Calculated properties

Crystal & Symmetry & Case & Functional & Remark & Result \\
\hline
ZnCdMgS3 & P63mc & - & DFT (PBEsol) & - & Debye temperature from elastic constants 281.9 K \\
CsNbOBrCl3 & P1 & - & PET-OMAD-S (machine-learned potential) & - & volume 28.5 Å³/atom \\
MoNbCN & R3m & under 2.5 GPa pressure & DFT (PBEsol) & - & lowest ω_opt(Γ) (< 0 if imaginary) 164.8 1/cm \\
Ti2N2Se & P-3m1 & in the unit cell of Zr2N2Se & mTASK & - & theoretical Eg 0.00 eV \\
In2Pb2O5 & P4/mmm & - & MACE-MPA-0 (machine-learned potential) & - & lowest ω_opt(Γ) (< 0 if imaginary) -174.0 1/cm \\
Hf2YN3 & I4/mmm & - & DFT (r2SCAN) & - & electronic DOS in a window of about ±0.2 eV centered on the Fermi energy 0.232 states/eV per atom \\
CrTiSi3C5 & P3m1 & - & DFT (r2SCAN) & without LO-TO splitting & ω_max(Γ) 830 1/cm \\
Zn3Mg2STe4 & R3m & biaxially strained by +0.5% in the (11-20) plane & DFT (r2SCAN) & - & static dielectric constant ε0 9.2 \\
Li2CdThTe4 & P2/m & - & DSH & - & theoretical Eg (direct) 1.586 eV \\
Pt2CuZn & Pmm2 & - & DFT (r2SCAN) & - & electronic DOS in a window of about ±0.2 eV centered on the Fermi energy 0.374 states/eV per atom; average electron speed at the Fermi level 7.019 10⁵ m/s; isotropically averaged Drude plasma energy 6.246 eV; mean ρ0 × λ over crystal directions 9.876 10⁻¹⁶ Ω m² \\
ScCoNi2B2 & Cccm & - & DFT (r2SCAN) & - & average distance between Ni and its 4 nearest neighbours 2.064 Å \\
Zn2HgMgTe4 & I-42m & - & AK13 & - & average electron effective mass 0.22 m_e \\
Ba2SbAsO6 & Fm-3m & - & DFT (r2SCAN) & doubtful & direction-averaged hole mass mh (harmonic mean) 0.579 m_e \\
Pb2HfTiO6 & R3 & - & DFT (PBEsol) & - & lowest ω_opt(Γ) (< 0 if imaginary) 85.18 1/cm; direction-averaged optical dielectric constant 5.530; n∞ (orientational average) 2.352; linear birefringence (e-ray index minus o-ray index) -0.143 \\
Cs2RbTeH & P4/mmm & - & DFT (r2SCAN) & - & formation energy -0.84 eV per atom \\
La2Sr3O5Te & P4/mmm & - & SevenNet-l3i5 (machine-learned potential) & doubtful: it relaxed to a cell whose proportions differ from the given one's by over 8% & formation energy -2.66 eV per atom \\